Computed values

| formula | space group | case | functional | remark | result |
|---|---|---|---|---|---|
| InGaZnO4 | P2/m | Tc on Ga's site, Ga and Zn ordered in rows, charge +2, spin 1, about Cs symmetry, nucleus: In with 6 O at 2.13 to 2.26 Å, 3.67 Å from the atom with the most spin, mean of 2 alike | PBEsol on HSE06 geometries | the sign means little, as η is near 1 | ¹¹⁵In nuclear quadrupole coupling constant 150 MHz |
| bixbyite indium oxide | Ia-3 | substitutional nickel impurity at the indium site (Ni<sub>In</sub>), charge 0, spin 1/2, on the In site with 6 O at a mean 2.18 Å, about Ci symmetry, nucleus: In with 6 O at 2.13 to 2.24 Å, 3.27 Å from the atom with the most spin, mean of 2 alike | PBEsol on HSE06 geometries | - | ¹¹⁵In nuclear quadrupole coupling constant 133 MHz; Voronoi spin population of the atom 0.000 electrons |